Computed values

[PBEsol] Ti3Si5C8 in Pm, #6, germanium on the carbon site (Ge(C)) (site 3 of 8), 1/16 substitution: substitution energy E_sub = 3.1 eV